Calculated properties

## Ti₀.₈Si₀.₂O₁.₇₁N₀.₁₉ on GaN
r2SCAN with hybrid band edges results
remark: a learned potential made the glass; this method failed a lab check: barrier for electrons
CBO (Ti₀.₈Si₀.₂O₁.₇₁N₀.₁₉ relative to GaN): 0.743 eV

## K(110) [Im3̄m] contact on YF₃(010) [Pnma]
r2SCAN+rVV10 with HSE06 band edges results
remark: this method failed a lab check: a barrier's change between two metals on one substrate
Schottky barrier height for electrons: 1.81 eV
Schottky barrier height for holes: 8.50 eV

## HfN(100) [Fm3̄m]/BaSrTi₂O₆(100) [I4mm] [perovskite (110)] interface
r2SCAN+rVV10 results
d_min (film–substrate): 1.98 Å
interfacial dipole: -1.53 eV

## HfO₂ covered by crystalline HfTiN₂, with 7 interfacial O atoms per nm²
r2SCAN with HSE06 band edges results
remark: a learned potential made the glass; doubtful
Schottky barrier height for holes: 2.986 eV

## Ta₀.₈Sr₀.₂O₂.₂ on GaN
dielectric-dependent PBE0 results
remark: a learned potential made the glass
calculated insulator band gap: 5.901 eV

## Im-3m Ta(110) on C2/c SrSiO3(11-1)
r2SCAN+rVV10 with HSE06 band edges results
remark: this method failed a lab check: a barrier's change between two metals on one substrate
Schottky barrier height for electrons: 1.68 eV
Schottky barrier height for holes: 4.78 eV

## SiO₂ covered by Fe₃Cu
DFT-r2SCAN results
remark: a learned potential made the glass
metal gate effective work function: 4.080 eV
vacuum WF of the gate electrode with the dielectric removed: 4.184 eV
unrelaxed work of separation: 0.867 J/m^2

## HfSiO₄ covered by crystalline Ir₃Mo, with 7 interfacial O atoms per nm²
DFT-r2SCAN results
remark: a learned potential made the glass
vacuum WF of the gate electrode with the dielectric removed: 6.085 eV
unrelaxed work of separation: 1.174 J/m^2

## Mg(OH)₂(0001) [P3̄m1]/Ni(111) [Fm3̄m] interface
r2SCAN+rVV10 results
remark: this method missed its lab check
bulk static dielectric constant of the film material along the film normal: 4.10
bulk electronic dielectric constant of the film material normal to the interface: 2.56

## InSb/Ga₀.₄₃₇₅In₀.₅₆₂₅Sb interface, coherently strained to (001)-oriented InSb
HSE06 + SOC results
remark: a layer has next to no gap
CBM of Ga0.4375In0.5625Sb relative to InSb: -0.102 eV
VBM of InSb relative to Ga0.4375In0.5625Sb: -0.124 eV
calculated energy gap of InSb: 0.077 eV
calculated energy gap of Ga0.4375In0.5625Sb: -0.149 eV

## RuSi(110) [P2₁3]/SrCl₂(110) [Fm3̄m] interface
r2SCAN+rVV10 results
interface separation energy: 0.75 J/m^2
d_min (film–substrate): 2.30 Å
interfacial dipole: 2.18 eV

## C₄₉-TiSi₂–Si(110) interface, with Er segregation
r2SCAN with HSE06 band edges results
remark: this method failed its lab check; 4f levels left out
Schottky barrier height for electrons: 0.28 eV
Schottky barrier height for holes: 0.84 eV

## La₀.₇Ta₀.₃O₁.₈ on 4H-SiC
DFT-r2SCAN results
remark: a learned potential made the glass
gate insulator density ρ_ins: 6.672 g cm⁻³
insulator's high-frequency relative permittivity ε∞: 4.055

## Ti(0001) [P6₃/mmc]/MgS(100) [Fm3̄m] interface
r2SCAN+rVV10 results
remark: this method failed a lab check: work of separation
interface separation energy: 1.75 J/m^2

## RuSi(100) [P2₁3]/CaSe(100) [Fm3̄m] interface
r2SCAN+rVV10 results
interface separation energy: 1.07 J/m^2
d_min (film–substrate): 2.67 Å
interfacial dipole: 0.98 eV

## MoN(112̄0) [P6₃mc]/Ba₃P₂O₈(0001) [R3̄m] interface
r2SCAN+rVV10 results
d_min (film–substrate): 2.32 Å
interfacial dipole: 3.68 eV